Computed values

Within MACE-MPA-0 (machine-learned potential), Ba4S3O (Pm-3m) (remark: doubtful: the cell and its end members may not have kept one structure) is found to have an energy of mixing from BaO and BaS in the Fm-3m structure of 125.5 meV/atom.
Within r2SCAN+D3(BJ), Ba2SO (P4/mmm) (remark: doubtful: it includes the strain energy of another functional's geometry) is found to have an energy of mixing from BaO and BaS in the Fm-3m structure of 226.9 meV/atom.